CdNiPd10 in C2/m was studied in SevenNet-0 (machine-learned potential), where its transverse elastic wave velocity in the polycrystal equals 1.653 km/s and its Debye temperature from elastic constants equals 223.7 K.